formula	space group	system	functional	remark	result
LaCu2Si2	I4/mmm, #139	no grain boundaries, completely diffuse surface scattering, orientation average	RPBE + a Boltzmann size-effect model	not checked against measurements; its bulk resistivity comes from a calculation that missed its lab check	295 K resistivity of a 5 nm-thick film 27.3 uOhm cm; 295 K resistivity of a 10 nm-thick film 20.1 uOhm cm; 295 K resistivity of a 20 nm-thick film 16.2 uOhm cm; 295 K resistivity of a 50 nm-thick film 13.8 uOhm cm
bare RuAl(110)	-	surface Ru atom (bonded to H, 6 Al and 4 Ru, and to C and Ru of the adsorbate; 0.2 Å above the adsorbate-free surface's top heavy atom) beside intact adsorbed (2,4-dimethylpentadienyl)(ethylcyclopentadienyl)ruthenium, coverage 1.00 per nm²	PBEsol ΔSCF on r2SCAN+rVV10 geometries	its lab check passed, but had no case like this; partly dissociated, with a bond stretched by over 18%; its calibration, in a metal, may not carry over	EB(Ru 3d5/2) (EF = 0, calibrated to one experimental line) 279.13 eV